First-principles data

Q: What does DFT-PBEsol give for triclinic MgCdSi2Sb3As (P1)?
A: The E_f is -0.01 eV atom⁻¹.

Task: estimate the DFT-r2SCAN result for tetragonal SrHg2Si2 (I4/mmm).
Answer: E_f -0.05 eV atom⁻¹

Q: What does AM05 give for BaMgHg2Al2 (P-3m1)?
A: The E_f is -0.28 eV atom⁻¹.

Q: What does DFT-HSE06 give for orthorhombic Sc3Bi2Se (Immm)?
A: The E_f is -1.13 eV atom⁻¹.

Q: What does RPA@r2SCAN give for cubic HfPdAgCd (F-43m)?
A: The E_f is -0.30 eV atom⁻¹.

Q: What does DFT-r2SCAN give for tetragonal Cs4Sr4AsPBi2 (I4mm)?
A: The E_f is -0.92 eV atom⁻¹.

Task: estimate the DFT-PBEsol result for rhombohedral Co3IrGeSi3 (R3).
Answer: E_f -0.58 eV atom⁻¹

Q: What does DFT-PBEsol give for orthorhombic Tl5P3S3 (Pmm2)?
A: The E_f is 0.09 eV atom⁻¹.

Task: estimate the DFT-r2SCAN result for Y3TeS2 (P-3m1).
Answer: E_f -2.03 eV atom⁻¹

Task: estimate the DFT-r2SCAN result for monoclinic Zr2NiS4 (Cm).
Answer: E_f -1.59 eV atom⁻¹

Q: What does DFT-r2SCAN give for orthorhombic Ge3S2Se (Immm)?
A: The E_f is -0.14 eV atom⁻¹.

Task: estimate the AM05 result for tetragonal YRu2P2 (I4/mmm) (remark: doubtful: it includes the strain energy of another functional's geometry).
Answer: E_f -1.11 eV atom⁻¹

Task: estimate the DFT-HSE06 result for tetragonal Ga2ZnGeN4 (I-4).
Answer: E_f -0.38 eV atom⁻¹

Task: estimate the PET-MAD-S 1.6 (machine-learned potential) result for CuAuZnSiSe4 (I-4).
Answer: E_f -0.38 eV atom⁻¹

Task: estimate the LAK result for tetragonal KRb2CuO2 (I4/mmm) (remark: doubtful: it includes the strain energy of another functional's geometry).
Answer: E_f -1.20 eV atom⁻¹

Task: estimate the DFT-r2SCAN result for Mg2Cd2HgSeTe4 (Cm).
Answer: E_f -0.72 eV atom⁻¹